When an yttrium substitutional on hafnium adjacent to a lanthanum substitutional on hafnium in polar orthorhombic HfO$_2$ (space group Pca2$_1$) (lowest-energy configuration for each charge state) is calculated with r2SCAN (remark: the pair may not be bound; not checked against measurements), the lowest principal value of the elastic dipole (positive if it expands the crystal) (charge -2, Fermi level at the valence band top) is 24.9 eV, the middle principal value of the elastic dipole (positive if it expands the crystal) (charge -2, Fermi level at the valence band top) is 30.2 eV and the highest principal value of the elastic dipole (positive if it expands the crystal) (charge -2, Fermi level at the valence band top) is 40.7 eV.